Simulation summary

| Crystal | Symmetry | Case | Functional | Result |
|---|---|---|---|---|
| pseudobrookite magnesium dititanate | - | Zr incorporated on the Ti sublattice, 1 in 12 | hybrid DFT (HSE06) | lattice parameter along the a axis 3.737 Å; unit-cell parameter b 9.757 Å; lattice constant c 10.04 Å; average nearest-neighbor distance at the 6-coordinate dopant site 2.075 Å; relative change in mean atomic volume 1.507 % |
| C2 F3 Sc4 | No. 164 | - | r2SCAN+D3(BJ) | lattice parameter along the a axis 3.274 Å; lattice constant c 12.46 Å; density 3.745 g cm⁻³; avg. NN distance rNN 2.228 Å; mean layer spacing 12.46 Å |
| chalcopyrite magnesium silicon arsenide | - | Hf incorporated on the Mg sublattice, 1 in 10 | DFT (r2SCAN) | lattice parameter along the a axis 5.916 Å; lattice constant c 10.76 Å; average nearest-neighbor distance at the 4-coordinate dopant site 2.616 Å; relative change in mean atomic volume 0.629 % |
| Au3 Rb1 Si1 | No. 146 | Pb incorporated on the Si sublattice, 1 in 7 | DFT (r2SCAN) | lattice parameter along the a axis 6.868 Å; lattice constant c 8.904 Å; average nearest-neighbor distance at the 6-coordinate dopant site 2.830 Å; relative change in mean atomic volume 3.447 % |